Task: estimate the PET-OMat-S (machine-learned potential) result for Nb6AlIn [#200].
Answer: formation energy per atom -0.08 eV per atom

Q: What does PET-OMat-S (machine-learned potential) give for Nb2MoGeSi5 [#8]?
A: The formation energy per atom is -0.40 eV per atom.

Task: estimate the GGA-PBE result for Hg4SSeTe2 [P3m1].
Answer: formation energy per atom -0.15 eV per atom

Task: estimate the PBE+U result for LiMnNiF6 [#15].
Answer: formation energy per atom -2.71 eV per atom

Task: estimate the GGA-PBE result for Mn3SnO [#166].
Answer: formation energy per atom -0.29 eV per atom

Q: What does PET-MAD-S 1.6 (machine-learned potential) give for Ge2Sc2Te5 [P-3m1] (remark: doubtful: it includes the strain energy of another functional's geometry)?
A: The formation energy per atom is -0.77 eV per atom.

Q: What does GGA-PBE give for Ti3W3Al2C4 [P-3m1]?
A: The formation energy per atom is -0.52 eV per atom.

Q: What does rVV10 give for AlB3N2P2 [#187] (remark: doubtful: it includes the strain energy of another functional's geometry)?
A: The formation energy per atom is -0.14 eV per atom.

Q: What does GGA-PBE give for Cu2GaInO4 [#164]?
A: The formation energy per atom is -1.17 eV per atom.

Task: estimate the r²SCAN result for Cu7Zn [#10] (remark: doubtful: it includes the strain energy of another functional's geometry).
Answer: formation energy per atom -0.03 eV per atom

Task: estimate the MACE-MPA-0 (machine-learned potential) result for Al2SbAs [#31].
Answer: formation energy per atom -0.30 eV per atom

Q: What does WC give for TiSn3Te8 [R-3m] (remark: doubtful: it includes the strain energy of another functional's geometry)?
A: The formation energy per atom is -0.22 eV per atom.

Task: estimate the GGA-PBEsol result for Li3Al [I4/mmm].
Answer: formation energy per atom -0.07 eV per atom

Q: What does SevenNet-0 (machine-learned potential) give for Sr2ScBiO6 [P4/mmm]?
A: The formation energy per atom is -2.38 eV per atom.

Q: What does PET-OMAD-S (machine-learned potential) give for TaW [P4/nmm]?
A: The formation energy per atom is -0.06 eV per atom.

Q: What does r²SCAN give for LiNbO3-type LiTaO3?
A: The formation energy per atom is -2.95 eV per atom.
As measured, it has a formation enthalpy of -1419.2 kJ/mol (hexagonal, 298 K).